Simulation summary

Y4RuNi3 (I4/mmm), I4/mmm order with 50% unlike pairs; SevenNet-l3i5 (machine-learned potential); formation energy -0.39 eV per atom
SbAl$_{4}$PAs$_{4}$ (R3m); DFT-LDA; formation energy -0.28 eV per atom
GdPdSn$_{2}$ (P4/nmm); optPBE-vdW (remark: doubtful: it includes the strain energy of another functional's geometry); formation energy -0.64 eV per atom
ZrTaSn$_{2}$Te$_{8}$ (P2/m); DFT-LDA (remark: doubtful: it includes the strain energy of another functional's geometry); formation energy -0.31 eV per atom
MgHg$_{2}$Se$_{3}$ (P$\bar{3}$m1); PET-OMAD-S (machine-learned potential); formation energy -0.44 eV per atom
TiNi$_{4}$Al$_{3}$ (I4/mmm); MACE-MPA-0 (machine-learned potential); formation energy -0.61 eV per atom
IrCo$_{5}$Ni$_{4}$ (P3m1); DFT (r2SCAN); formation energy 0.04 eV per atom
chromium gallium carbide MAX phase; MS1; formation energy 0.05 eV per atom
C4H6N2Se3 (P21/c); mBEEF (remark: doubtful: it includes the strain energy of another functional's geometry); formation energy 0.08 eV per atom
CoAgPtNiAl$_{4}$ (Pmmm); DFT (PBEsol); formation energy -0.57 eV per atom
CoBiS$_{3}$ (C2/m); rev-vdW-DF2; formation energy -0.40 eV per atom
MoAg (R$\bar{3}$m); DFT (PBEsol); formation energy 0.48 eV per atom
Li$_{2}$ThBi$_{2}$ (P$\bar{3}$m1); hybrid DFT (HSE06); formation energy -0.72 eV per atom
NbPt2 (Fd-3m); revTPSS (remark: doubtful: it includes the strain energy of another functional's geometry); formation energy -0.29 eV per atom
Ta$_{3}$PdPt$_{2}$ (P4/mmm); MACE-MPA-0 (machine-learned potential); formation energy -0.54 eV per atom
VRuPd2 (P4/mmm); DFT (PBEsol); formation energy -0.14 eV per atom
KTl3I4 (Cmmm); r²SCAN-L; formation energy -1.10 eV per atom
MgMnAu$_{4}$Zn$_{2}$ (P4/mmm); DFT (PBEsol); formation energy -0.27 eV per atom
Na$_{2}$TiN$_{2}$ (P$\bar{3}$m1); r²SCAN+SOC; formation energy -0.74 eV per atom
InAlPSb (P2$_{1}$/m); hybrid DFT (HSE06); formation energy -0.13 eV per atom
hexagonal zirconium monoxide; MACE-MPA-0 (machine-learned potential); formation energy -2.46 eV per atom
C$_{32}$H$_{26}$P$_{2}$O$_{4}$ (P$\bar{1}$); rVV10; formation energy -0.20 eV per atom
NiPO4 (I41md); DFT (r2SCAN); formation energy -1.58 eV per atom
Zr$_{5}$Sb$_{4}$ (P6$_{3}$/mcm); DFT (r2SCAN); formation energy -0.77 eV per atom
ErZrBi (P4/nmm); PET-OMat-S (machine-learned potential); formation energy -0.51 eV per atom
TiIr$_{4}$Cu (F$\bar{4}$3m); hybrid DFT (HSE06) (remark: doubtful: it includes the strain energy of another functional's geometry); formation energy -0.02 eV per atom
Mo$_{2}$TaV$_{3}$C$_{4}$ (P$\bar{3}$m1); MACE-MPA-0 (machine-learned potential); formation energy -0.24 eV per atom
Ti$_{2}$MnFeIr$_{2}$Al$_{2}$ (P$\bar{4}$m2); PET-OMat-S (machine-learned potential); formation energy -0.76 eV per atom
SrMnIrAs$_{2}$ (F222); MS-B86bl (remark: doubtful: it includes the strain energy of another functional's geometry); formation energy -0.62 eV per atom
Y$_{2}$HfScZn$_{12}$ (P$\bar{6}$m2); OFR2 (remark: doubtful: it includes the strain energy of another functional's geometry); formation energy -0.28 eV per atom
Ni3Cu3Ga2 (Pmmm); DFT (PBEsol); formation energy -0.26 eV per atom
Mg4PdHg2 (R-3m); DFT (r2SCAN); formation energy -0.36 eV per atom